With r2SCAN+rVV10, we obtain for sphalerite-type GaN with Be and Ge occupying 25% and 25% of the cation sublattice, respectively (cell and ions relaxed to zero stress, single Ga24Be12Ge12N48 SQS cell) a V per cation of 20.58 Å3.

Calculations on gaseous Ge(vinyl) (name: vinylgermanium) with G0W0@ωB97X-D3(BJ)//ωB97X-D3(BJ) (remark: not checked against measurements) yield a negative of the energy of occupied level 1 relative to vacuum, counted from the highest, degenerate levels grouped of 7.0 eV, a negative of the energy of occupied level 2 relative to vacuum, counted from the highest, degenerate levels grouped of 9.5 eV, a negative of the energy of occupied level 3 relative to vacuum, counted from the highest, degenerate levels grouped of 9.8 eV, a negative of the energy of occupied level 4 relative to vacuum, counted from the highest, degenerate levels grouped of 10.6 eV, a negative of the energy of occupied level 5 relative to vacuum, counted from the highest, degenerate levels grouped of 13.7 eV and a negative of the energy of occupied level 6 relative to vacuum, counted from the highest, degenerate levels grouped of 14.8 eV.

Calculations on Ga-on-Si substitution near the Si3N4/polar GaN interfaces (5.6 Å into the amorphous Si3N4 from interface 1, the Ga face, (0001), of GaN against Si3N4, at a site bonded to 4 N, Fermi level at the VBM of GaN, against α-Ga and Si) with HSE06 (remark: one site in one model; includes a wider rearrangement of the stack; its depth differs with its charge; a hybrid's energy for a metal is a doubtful reference; not checked against measurements) yield a formation energy (q = +1) of 0.37 eV.

Calculations on Si on Hf's site in HfZrO4 in Pc (net spin 1 μB at charge +1 and 0 μB at charge 0) with r2SCAN (remark: it has rearranged away from the named sites; from an extrapolated curve; such values missed their lab check) yield a lattice relaxation energy in charge state +1, starting from the relaxed structure of charge state 0 of 1.10 eV and a HR factor, q = +1, starting at the q = 0 geometry of 33.

With r2SCAN+rVV10, we obtain for the reaction O-H* + Al2Me6 → O-Al2Me5* + CH4 (first ligand exchange) on hydroxylated α-cristobalite SiO2(101) (single silanols, 4.9 OH/nm²) (lateral cell size 1.63 nm²) (remark: not checked against measurements) a binding energy of the reactant to the surface (negative if bound) of -0.67 eV, an E(separated products) − E(separated reactants) of -2.45 eV, an E(separated products) − E(separated reactants) at the best site found of -2.70 eV, a reaction energy ΔEr before product desorption, referenced to the separated reactants of -2.62 eV and an energy of desorption of the volatile reaction product of 0.17 eV.

With r2SCAN+rVV10, we obtain for a Fe adatom on Pd(100) (remark: this method missed its lab check on metal adatoms; the slab's magnetism may be an artefact) an energy of adsorption from the free atom (negative for stable adsorption) of -4.876 eV.

With r2SCAN on r2SCAN+rVV10 geometries, we obtain for a surface Ga atom (bonded to 4 O; 0.7 Å below the adsorbate-free surface's top heavy atom) beside reacted H2 (split into H (on Ga) and H (on O)) on bare (010) β-Ga2O3 (areal coverage of 0.73 per square nanometer) (remark: the surface is metastable, as it has a lower form; other products may be lower) a ground-state Bader charge of Ga of 1.86 e and a QTAIM charge of Ga in the presence of the core hole, including the hole's charge of 2.22 e.

With HSE06, we obtain for a Ru dopant on a Ti site (Ru_Ti) in rutile titania in P4_2/mnm (charge +1, spin 3/2, about D2h symmetry, nucleus: Ru with 6 O at 1.92 to 1.96 Å, part of the defect and with the most spin) (remark: not checked against measurements) a CQ(¹⁰¹Ru) of -28.6 MHz and a quadrupole asymmetry parameter of 0.22.

With TASK, we obtain for O vacancy in the vicinity of the a-HfO2/a-La2O3 interface (2.3 Å from interface 1 in a-HfO2, coordinated by 3 Hf) (remark: one site in one model; not converged with the cell's size; a lower structure may be missing; the same calculation in HSE06 missed its lab check) a trap energy ET − EV for the +2/+1 transition, with respect to the a-La2O3 valence band of 2.82 eV.

Calculations on the reaction Al(N(CH3)2)3* → Al(N(CH3)2)2* + N(CH3)2* on Al-terminated θ-CuAl2(001) precovered with 15.9 Al per nm² (lateral cell area: 1.83 nm²) with rev-vdW-DF2 (remark: this method missed its lab check on clean surfaces' barriers; the surface itself rearranges) yield a transition-state level on the energy profile, with the gas-phase reactant as zero of -1.99 eV and a transition-state energy relative to that on the clean surface, both referenced to the gas phase of -0.18 eV.

With PBEsol, we obtain for a kink in a ledge lying along [-111] on the (211) surface plane of Mo (molybdenum) in Im-3m (Mo atom with coordination number 7 (cutoff 3.25 Å) on the unreconstructed (15 7 10) vicinal surface, kink spacing 8.1 Å, terrace width 11.6 Å) an outward relaxation perpendicular to the vicinal surface relative to the bulk-terminated position of -0.25 Å, a mean bond-length relaxation (d − d_bulk)/d_bulk of -4.3 % and an εd − EF (occupied states only) of -2.12 eV.

Calculations on an O atom (bonded to 3 In and 1 Zn; 2.62 Å from the defect) at interstitial H (charge -1; as H on metal; nearest metals Zn at 1.6 Å, Zn at 1.9 Å, In at 2.0 Å, Zn at 2.2 Å and In at 3.4 Å) in amorphous In-Ga-Zn oxide (In:Ga:Zn = 5:1:6) with HSE06 on r2SCAN geometries (remark: such values missed their lab check; a learned potential made the glass; usually not the lowest form at this charge) yield a ¹⁷O quadrupole coupling C_Q (eQV_zz/h) of 3.31 MHz.